α-Al2O3 (R-3c, no. 167), Ga atom occupying an Al lattice site next to interstitial O, charge +1, spin 1/2, about C1 symmetry, nucleus: O with 3 Al at 1.87 to 2.01 Å and 1 Ga at 2.06 Å, 3.39 Å from the atom with the most spin
functional: r²SCAN on HSE06 geometries
remark: in a test radical the isotropic part was over 25% off the all-electron value
¹⁷O isotropic hyperfine coupling constant: -11.9 MHz
¹⁷O anisotropic HFCC A_aniso (A∥ = A_iso + 2A_aniso): -6.51 MHz

zinc-blende SiGe (F-43m), Pt on Si's site, an ordered alloy, charge +1, spin 1/2, about C3v symmetry, nucleus: Ge with 4 Si at 2.40 to 2.41 Å, 6.12 Å from the atom with the most spin, mean of 3 alike
functional: PBEsol on HSE06 geometries
remark: sensitive to the k-mesh; the isotropic part lacks core polarization
⁷³Ge Fermi contact hyperfine interaction: -5.53 MHz
⁷³Ge anisotropic hf coupling A_aniso (A∥ = A_iso + 2A_aniso): -0.85 MHz